Computed values

AuBiO2 (P21/m, monoclinic) (gap: HSE06, wavelength: 589, thickness: 500) was studied in r2SCAN with independent particles and HSE06's gap, where absorption reaches 1 per μm (remark: by direct transitions alone, 0.66 eV above the indirect gap), where its photon energy at which absorption reaches 1 per μm equals 2.51 eV.

Within r2SCAN+D4 with independent particles and HSE06's gap, where absorption reaches 1 per μm, WSBr4 (I4) (gap: HSE06, wavelength: 589, thickness: 500) (remark: by direct transitions alone, 0.10 eV above the indirect gap) is found to have a photon energy at which absorption reaches 1 per μm of 2.31 eV.